Simulation summary

At the DFT (HSE06) level, chromous fluoride (CrF2) [P21/c] shows a HSE06 starting-point band gap for G0W0 of 3.67 eV.
According to DFT (HSE06), Li2CoMn3O8 [R-3m] has a HSE06 starting-point band gap for G0W0 of 1.92 eV.